formula, system, functional, remark, result
Pd(111) with one Pd atom 2.3 Å below the surface replaced by Mo, -, rev-vdW-DF2, this method missed its lab check on pure metals, E_f(Mo_Pd) with respect to solid Mo and Pd -1.45 eV; energy change on moving the impurity to this site from an equivalent site 4.5 Å below the surface -0.18 eV
mono-H-terminated Si(100)-(2×1) (one H bonded to each dimer atom), "etch step (*Ge)2(*GeH)SiH + F2(g) → (*Ge)(*GeH)SiHF + *GeF (F2 breaking the Si-Ge back bond; Ge in place of three of the site's Si neighbours), surface area of 1.18 nm² per cell", HSE06-D3(BJ)//r2SCAN+rVV10, not checked against measurements, reaction energy referenced to the separated reactants -6.04 eV